Computed values

Be3N2 (space group P63/mmc) by DFT (LDA) -> lowest optical phonon at the zone centre (negative if imaginary) 231.9 cm⁻¹
SrRu2SiP (space group I4mm) by DFT-PBEsol -> lowest optical phonon at the zone centre (negative if imaginary) 133.3 cm⁻¹, resistivity from phonons at 300 K (in the basal plane) 22.11 μΩ cm, resistivity from phonons at 300 K (along c) 16.06 μΩ cm, electron-phonon coupling constant λ 0.293, electrons' mean free path at 300 K 8.478 nm